Simulation summary

H + Sc system (two neutral atoms in free space), lowest-lying state found, measured from the free-atom dissociation limit
functional: scalar-relativistic LDA
remark: not checked against measurements
interatomic potential at 0.05 Å: 4309.2 eV
interatomic potential at 0.07 Å: 2754.2 eV
interatomic potential at 0.1 Å: 1646.1 eV
interatomic potential at 0.125 Å: 1166.9 eV
interatomic potential at 0.15 Å: 871.6 eV
interatomic potential at 0.2 Å: 539.8 eV

an isolated pair of neutral He and Br atoms, lowest electronic state found, relative to the separate atoms
functional: scalar-relativistic LDA
remark: not checked against measurements
interatomic potential at 0.3 Å: 593.9 eV
interatomic potential at 0.35 Å: 419.5 eV
interatomic potential at 0.4 Å: 308.3 eV
interatomic potential at 0.45 Å: 231.7 eV
interatomic potential at 0.5 Å: 175.9 eV
interatomic potential at 0.6 Å: 102.6 eV